Calculated properties

MgO, phosphorus substitutional on oxygen ($\mathrm{P_{O}}$), spin magnetic moments of 1 and 2 μB in charge states +2 and +1, respectively; DD-r2SCAN + one-dimensional multiphonon theory with HSE06 coupling (remark: one charge is never the lowest (negative U); a lower electronic state was found; one vibration describes it poorly; other routes probably dominate; such values missed their lab check badly, and real capture can be far faster); σ$_{n}$(T = 300 K) for direct multiphonon capture of an electron at a defect of charge +2 9.8e-22 cm²
amorphous InGaZnO$_{4}$ with a low mass density of 5.24 g cm⁻³, Zn atom (bonded to 5 O at 1.99 to 2.29 Å), pristine, quenched model 5; r2SCAN with semicore states (remark: such values missed their lab check; a learned potential made the glass); ⁶⁷Zn quadrupole coupling C_Q (eQV_zz/h) 19.0 MHz
corundum (Al$_{2}$O$_{3}$), antimony substitutional on aluminum ($\mathrm{Sb_{Al}}$), spin magnetic moments of 1 and 0 μB in charge states -3 and -4, respectively, metastable in charge state -4; DD-r2SCAN (remark: one charge is never the lowest (negative U); an unsure charge correction); configuration coordinate displacement ΔQ for the -3/-4 transition 3.01 amu^½ Å; ΔR$_{max}$ between charge states -3 and -4 0.23 Å
the aqueous cleavage of the Si-O bond of SiH3-OSiH3 (a cluster model of hydrogen silsesquioxane) by OH⁻, 3 further explicit waters, etchant at 1 mol/L, associative path; ωB97M-V/C-PCM//B3LYP-D4 (remark: this method missed its lab check); Gibbs free energy of the reactant complex relative to the separated reactants at 25 °C 42.5 kJ mol⁻¹; G(adduct intermediate) − G(separated reactants) at 25 °C -0.1 kJ mol⁻¹; Gibbs free energy of TS2 (Si–O bond cleavage) relative to the separated reactants at 25 °C 16.9 kJ mol⁻¹; free energy of the product complex with respect to the isolated reactants at 25 °C -7.8 kJ mol⁻¹
hydroxylated w-ZnO(0001) with a bridging OH coverage of 5.6 nm⁻², surface Zn atom (bonded to 4 O; 1.2 Å below the adsorbate-free surface's top heavy atom; one of 4 alike) beside reacted SiMe3Cl (split into C3H9Si (on O) and Cl (on Zn)), coverage = 0.92/nm2; HSE06 ΔSCF on r2SCAN+rVV10 geometries (remark: its lab check passed, but had no case like this; the slab has an unscreened polarization field; the slab's own field lowers the top's lines by roughly 0.2 eV against the substrate's; other products may be lower); binding energy offset of the zinc 2p3/2 photoemission peak from the substrate's own peak 0.47 eV
I⁺ fragment ion production via e⁻ + SiCl$_{2}$I → SiCl$_{2}$ + I⁺ + 2e⁻ in the gas phase; r2SCAN-D4//ωB97X-D3(BJ) (remark: not checked against measurements); thermochemical onset at 0 K 12.09 eV
two-atom system of uncharged He and Mn in free space, lowest-energy electronic solution found, head-on encounter, energy as E$_{CM}$; scalar-relativistic MP2 (remark: not checked against measurements); apsis of the collision at 1 eV 1.894 Å; apsis of the collision at 3 eV 1.430 Å; apsis of the collision at 10 eV 1.065 Å; apsis of the collision at 30 eV 0.796 Å; apsis of the collision at 100 eV 0.540 Å; apsis of the collision at 300 eV 0.3652 Å
amorphous In-Ga oxide (In:Ga = 3:1), O atom (bonded to 3 In and 1 Ga; 3.37 Å from the defect) at interstitial H (charge -1; as a hydroxyl; nearest metals In at 2.5 Å, In at 2.5 Å, In at 2.8 Å, In at 3.0 Å and In at 3.1 Å); r2SCAN (remark: not checked against measurements; a learned potential made the glass; it may ionize in a larger cell; metals trap two of the electrons, and in HSE06 such forms are almost never as stable as charge +1; includes a lasting rearrangement of the glass; without the cell's charged background, about 0.2 eV higher per unit of positive charge; with the core hole its sign may differ); O 1s binding energy shift in the initial-state approximation, relative to the O mean in the pristine film 0.26 eV; initial-state O 1s core-level shift (CLS) from the same atom's binding energy in the pristine structure -0.37 eV
gaseous AlH(NMe3), name: hydrido(trimethylamine)aluminium; ωB97X-D3(BJ); energy of zero-point vibrations 3.515 eV
orthorhombic RhSi (No. 62), rhodium vacancy defect ($\mathrm{v_{Rh}}$); r2SCAN; defect relaxation volume (192-site supercell) -4.4 Å³; distance from the vacancy to the nearest Si atom 2.32 Å
clean Pt(111), full inhibitor layer of 3-hexyne (bound by hexyne → C6H9* + ½ H2), 1.67 nm² supercell, coverage of 3.0 molecules/nm²; optB88-vdW//r2SCAN+rVV10 (remark: r2SCAN+rVV10 missed its lab check on layers' densities and losses); mean energy of reaction per molecule -1.84 eV; re-adsorption reaction energy of the least strongly bound molecule -0.83 eV
HCl on the silicon-terminated PtSi(011) surface, Miller index referred to axes b < a < c; optB88-vdW//rev-vdW-DF2 (remark: the same calculation in rev-vdW-DF2 missed its lab check on binding energies); Gibbs free energy change on adsorption (harmonic) at 200 °C and 10 Pa 0.67 eV; Gibbs free energy change on adsorption (harmonic) at 300 °C and 10 Pa 0.87 eV; Gibbs free energy change on adsorption (harmonic) at 400 °C and 10 Pa 1.06 eV